Computed values

compound; system; functional; remark; Mo 3d5/2 binding energy (referenced to the Fermi level, calibrated to one measured line) [eV]; ΔE_B(Mo 3d5/2) relative to the substrate line [eV]
Mo(110)-(2×1) with 0.5 ML of O in threefold hollow sites; "surface Mo atom (bonded to O and 10 Mo, and to S of the adsorbate; 1.1 Å below the adsorbate-free surface's top heavy atom) beside reacted MeSH (split into CH3S (on Mo) and H (on Mo)), coverage 0.89 per nm²"; RPBE ΔSCF on r2SCAN+rVV10 geometries; "its lab check passed, but had no case like this; other products may be lower"; 228.07; 0.17